Calculations on Mg-Hf co-doped wurtzite AlN with 16.7% Mg and 16.7% Hf on the cation sites ((0001) film, +2% biaxial strain, Al₃₂Mg₈Hf₈N₄₈ SQS cell, homogeneous polarization switching via the h-BN-like structure) with r2SCAN+rVV10 yield an average anion displacement during polarization switching, measured against the cations of 0.974 angstrom and an effective charge of an anion over its travel of -3.06 e.
Calculations on SiMe3(NMe2) adsorbed on bare WC(0001), ending in W (coverage 1.14 per nm², reacted: split into SiC4H12N (on W), CH2 (on W) and H (on W), 1 Si-C and 1 C-H bonds opened) with vdW-DF2 (remark: the same calculation in r2SCAN+rVV10 missed its lab check; other products may be lower) yield a reactive chemisorption energy, gas-phase reference (negative = exothermic) of -1.65 eV.